Computed values

According to WC, the (001) facet of PdAuCu<sub>3</sub> in C2/c (4.3 Å thick layer) has a work function of 5.13 eV. At the OFR2 level, S substituting for O (next to 2 As and 1 Ru) in RuAsO4 in I41md (1 in 16) (remark: doubtful: it includes the strain energy of another functional's geometry) shows a substitution energy of 3.07 eV. According to HSE06, a phosphorus-for-tellurium substitution in K<sub>2</sub>Li<sub>2</sub>SeTe in P4mm (substituted fraction x = 1/4) has a calculated widest gap near the Fermi level of 2.358 eV, a calculated gap between filled and empty levels of 0.000 eV, a net spin moment of the cell of 1 μB and a largest spin moment on one atom of 0.319 μB. According to vdW-DF, NbCo<sub>4</sub>Cu in F-43m has a density of states within about 0.4 eV of the Fermi level of 1.280 states/eV per atom, a spin polarisation near the Fermi level of -47.96 % and a largest spin moment on one atom of 0.857 μB. At the r2SCAN+SOC level, the (10-10) surface of Sc3Pd2Cu in P-3m1 (11.9 Å film) (remark: doubtful: it includes the strain energy of another functional's geometry) shows a surface energy of 1.46 J/m2. According to r2SCAN, the (100) facet of In<sub>2</sub>AlPAs<sub>2</sub> in I-4m2 (6.2 Å thick layer) has a surface energy of 0.76 J/m2. According to WC, a neutral vacancy on the platinum sublattice (site 3 of 4) in Pt<sub>9</sub>InSn<sub>2</sub> in P4/mmm (24 atoms/cell) has a density of states within about 0.4 eV of the Fermi level of 0.506 states/eV per atom. According to PBEsol, a (001) thin film of La<sub>8</sub>PdSn<sub>2</sub> (approximately 13 Å thick, indexed in the ordered unit cell, with Sc on the outermost La sites) has a work function of 3.35 eV. At the r2SCAN+rVV10 level, a free-standing 2D crystal of PtNb<sub>2</sub>Te<sub>6</sub> in C2/m (2 layers thick) shows a cleavage energy of 0.40 J/m2. According to r2SCAN, TaMo<sub>6</sub> in R-3m has a formation energy of -0.08 eV/atom. According to EAM (force field), the (100) surface of Ni3Fe in P4/nmm (4.9 Å film) has a surface energy of 1.97 J/m2. At the PBEsol level, the (100) surface of Y2RhAl4Ge2 in I4/mmm (8.3 Å film) shows a surface energy of 1.45 J/m2. At the PBEsol level, a neutral vacancy on the silicon sublattice in TaIrSi in Pnma (24-atom simulation cell, with respect to the elemental phases) shows a formation energy of 3.62 eV. At the r2SCAN+rVV10 level, a neutral niobium antisite on the platinum site (site 4 of 4) in Zr<sub>2</sub>NbPt<sub>9</sub> in P4/mmm (24-atom simulation cell, with respect to the elemental phases) shows a formation energy of 0.25 eV. At the HSE06 level, the (110) facet of Zr<sub>2</sub>VN<sub>2</sub> in C2/m (12.3 Å thick layer) (remark: doubtful: it includes the strain energy of another functional's geometry) shows a surface energy of 2.73 J/m2. According to HSE06, the (11-20) facet of Ga<sub>3</sub>BN<sub>2</sub>P<sub>2</sub> in P3m1 (6.7 Å thick layer) has a calculated band gap of 2.08 eV. According to r2SCAN+SOC, a mercury-for-indium substitution in Y<sub>5</sub>InGa<sub>2</sub> in Fmmm (substituted fraction x = 1/4) has a substitution energy of 0.10 eV. According to PBEsol, Hg substituting for Cu in AgCu2Cl4 in P-42m (1 in 8) has a substitution energy of -0.07 eV. At the PBEsol level, the (001) facet of FePd<sub>3</sub>Au in C2/c (6.7 Å thick layer) shows a density of states within about 0.2 eV of the Fermi level of 0.819 states/eV per atom, a spin polarisation near the Fermi level of -59.98 % and a largest spin moment on one atom of 3.350 μB. According to AM05, a neutral Sn-on-Zn antisite in ZnGa2SnN4 in I-4 (40-atom cell, from the pure elements) (remark: doubtful: it includes the strain energy of another functional's geometry) has a formation energy of 2.67 eV. According to r2SCAN, the (010) surface of V2FePt3 in Cmmm (22.6 Å film) (remark: not the ground state; doubtful: the cells may be in different spin or electronic states, so their differences needn't come from the stated change) has a work function of 4.66 eV. At the SCAN+rVV10 level, the (10-10) facet of ScIn<sub>2</sub>N<sub>3</sub> in P-3m1 (5.6 Å thick layer) (remark: doubtful: it includes the strain energy of another functional's geometry) shows a surface energy of 2.78 J/m2. According to SevenNet-l3i5 (machine-learned potential), CsTiO<sub>6</sub>I in P312 has an elastic constant C44 of 9.92 GPa, a Poisson's ratio (Hill average) of 0.320, a longitudinal speed of sound in a polycrystal of 4.293 km/s, a transverse speed of sound in a polycrystal of 2.210 km/s and an elastic Debye temperature of 281.0 K. According to r2SCAN, a neutral Sr vacancy in SrCuF4 in I4/mcm (24-atom cell) has a largest spin moment on one atom of 0.522 μB.